Computed values

* Ga6Se7 (space group P21/m): r2SCAN+rVV10 incompressibility 22 GPa
* Tm2Te5O13 (space group P-1): r2SCAN+rVV10 incompressibility 51 GPa
* Cu₃InO₆ (space group R-3m): r2SCAN+rVV10 incompressibility 57 GPa
* CaV3O8 (space group C2/m): DFT (r2SCAN) incompressibility 70 GPa
* Ba₂GeSe₄ (space group P2₁/m): DFT (r2SCAN) incompressibility 28 GPa
* Ta₆Nb₃Ru (space group P2₁/m): DFT (r2SCAN) incompressibility 206 GPa
* NaPtCu (space group Imma): DFT (r2SCAN) incompressibility 102 GPa
* Nb₄AlGeC₂ (space group P-6m2): DFT (r2SCAN) incompressibility 191 GPa
* Mg₄AuTi₅O₁₆ (space group P1): DFT (r2SCAN) incompressibility 126 GPa
* Ag₂VO₂(AsO₄) (space group P-1): DFT (r2SCAN) incompressibility 63 GPa
* Sb₂O(SO₄)₂ (space group P4₁2₁2): DFT-PBEsol incompressibility 15 GPa
* CdIn₂Se₂S₂ (space group F-43m): DFT (r2SCAN) incompressibility 66 GPa
* InSb₃Se₆ (space group R3m): r2SCAN+rVV10 incompressibility 36 GPa
* CaCuBi (space group P6₃/mmc): DFT (r2SCAN) incompressibility 51 GPa
* V₂C (space group P-3m1): DFT (r2SCAN) incompressibility 236 GPa
* CuAgAu₂ (space group P4/mmm): DFT (LDA) incompressibility 178 GPa